- trigonal VTi2Si3C6 (space group P3m1), +2% uniaxial strain along [11-20], other dimensions held: LDA DOS near EF (about ±0.4 eV) 0.325 states/eV per atom
- orthorhombic Ni3Sn2In (space group Cmcm): PBEsol DOS near EF (about ±0.4 eV) 0.508 states/eV per atom